Q: What does RPBE give for Ru diffusion along the fcc Cu Σ3[1-10](111) STGB (remark: the same calculation in r2SCAN missed its lab check)?
A: The segregation energy from the energetically most favorable site in bulk copper (negative if exothermic) is 0.01 eV.